| crystal | space group | system | theory | remark | zirconium-91 principal hyperfine coupling (smallest in magnitude) [MHz] | zirconium-91 principal hyperfine coupling (intermediate in magnitude) [MHz] | ⁹¹Zr hyperfine interaction tensor eigenvalue of greatest magnitude [MHz] |
|---|---|---|---|---|---|---|---|
| monoclinic ZrO2 | P21/c | Mg on Zr's site next to a vacancy of O, charge +1, spin 1/2, on the O site with 3 Zr at a mean 2.09 Å, about C1 symmetry, nucleus: Zr with 7 O at 2.03 to 2.27 Å, 2.21 Å from the atom with the most spin | HSE06 hybrid DFT | this charge is never the stable one; the isotropic part is numerically unsure by about 3 MHz; the isotropic part lacks core polarization | 8.59 | 9.02 | 10.1 |